Simulation summary

orthorhombic BaMgAg (space group #62), (001) facet, 17.9 Å thick film; r²SCAN+SOC (remark: doubtful); density of states within about 0.2 eV of the Fermi level 0.723 states/eV per atom
tetragonal Mg3ScNi4 (space group #123), neutral nickel vacancy defect (next to 8 Mg and 6 Ni), 32 atoms per supercell; DFT-LDA (remark: doubtful: the average over energy may be far from the value at the Fermi level itself, and can even change the other way); density of states within about 0.4 eV of the Fermi level 0.534 states/eV per atom
wolframite-type InNbO4, copper on the indium site, 12.5% Cu-doped; hybrid DFT (HSE06); lattice constant a 4.810 Å; lattice constant b 5.760 Å; lattice constant c 5.120 Å; mean distance from the doped site to its 6 nearest neighbours 2.032 Å; change in volume per atom -1.587 %
orthorhombic ordered PbSe0.75Te0.25 (space group #44), indium on the lead site (site 2 of 3), 1-in-16 replacement; DFT (r2SCAN) (remark: doubtful: this method may have relaxed the cell to another structure than the given one); calculated gap between filled and empty levels 0.000 eV
orthorhombic AuAg12Sn3 (space group #38), neutral silver vacancy defect (site 4 of 7), 32 atoms per supercell; DFT (r2SCAN); density of states within about 0.4 eV of the Fermi level 0.285 states/eV per atom
monoclinic Sn5Se6 (space group #12); mBEEF (remark: doubtful: it includes the strain energy of another functional's geometry); formation energy -0.3 eV/atom
TaPd6Cu5, (010)-oriented film, t_film ≈ 12 Å, surface ∥ parent {110}_tet; OFR2; density of states within about 0.2 eV of the Fermi level 0.327 states/eV per atom
Ta5W2VC8 (space group Cm), neutral C vacancy (next to 2 Ta, 2 V and 2 W), 48-atom cell, from the pure elements; DFT (r2SCAN); formation energy 0.0 eV
tetragonal Ti4N3 (space group #139), carbon on the nitrogen site (site 2 of 2), 6.67% C-doped; r²SCAN+rVV10; density of states within about 0.4 eV of the Fermi level 0.530 states/eV per atom
rhombohedral LiTl2TiCl6 (space group #148); DFT (r2SCAN); volume 24 Å³/atom
rhombohedral Co4Pd2Ni (space group #160), iridium on the cobalt site (next to 9 Co and 3 Ni), 6.25% Ir-doped; DFT (PBEsol); lattice constant a 2.577 Å; lattice constant c 43.60 Å; mean distance from the doped site to its 12 nearest neighbours 2.549 Å; change in volume per atom 1.095 %
NpOS (space group P4/nmm), (100) surface, 7.5 Å film; DFT (PBEsol); mean distance to the nearest neighbour 2.348 Å; distance between the film's outermost nuclei 5.850 Å; shortest distance between two atoms 2.102 Å
orthorhombic ordered In0.5Ga0.5As0.375Sb0.625 (space group #25), sulfur on the arsenic site (site 3 of 3), 1-in-6 replacement; hybrid DFT (HSE06) (remark: doubtful); substitution energy 0.3 eV
tetragonal Hf5Fe4Zn (space group #123), (110) facet, 6.6 Å thick film; hybrid DFT (HSE06); calculated band gap 0.0 eV
Y5Bi4Sb (space group Immm); HLE17; calculated band gap 0.0 eV
rhombohedral Fe3Ir (space group #166); DFT (PBEsol); net magnetic moment 2.1 μB/atom